DFT results

r²SCAN+rVV10 gives the band of the bend of OH bonded to Si (mixed with the Si-O stretch of OH bonded to Si; one mode per cell) at the reacting site after the step O-HfCl3* + H2S → O-HfCl2(SH)* + HCl (earlier: HfCl4 binds at O-H and loses Cl as HCl) on α-cristobalite SiO2(101) slab bearing 4.9 single silanols (≡Si-OH) per square nanometer of surface (in-plane cell area of 1.6 nm²) (remark: such values missed their lab check in r2SCAN+rVV10; the product may have lower forms) a harmonic normal-mode frequency of 1015 cm-1.